Computed values

an undercoordinated Si site (three C neighbors, one dangling bond) to which O has been added near the boundary between SiO₂ and the polar planes of 4H-SiC (model 3) (interface 1 (SiO₂ on the silicon face, (0001), of 4H-SiC), 0.7 Å into the 4H-SiC) was studied in TASK (remark: one site in one model; one charge is only metastable; a lower structure may be missing; the passivant also bonds to other atoms; the defect moves or rebonds away from this site; the same calculation in HSE06 missed its lab check), where its thermodynamic charge-state transition energy (+1/0) measured from the valence band top of 4H-SiC equals -0.89 eV.